First-principles data

Crystal; Symmetry; Method; Remark; ω_max(Γ) [cm⁻¹]
Li12Ga4SO11; Amm2; PET-OMat-S (machine-learned potential); without LO-TO splitting; 675